Calculated properties

compound	symmetry	case	functional	remark	result
TlNbOI4	C2	-	r2SCAN+rVV10	-	E_exf 16.9 meV/Å²; energy of exfoliation 79 meV atom⁻¹; IE (monolayer) 6.15 eV
SrGa2O4	P21/c	O vacancy (V_O), 4e site (0.23, 0.75, 0.29)	r2SCAN with HSE06 band edges	further charges may be stable	(0/+2) transition level above the valence band 2.71 eV; (0/+2) transition level below the conduction band 2.22 eV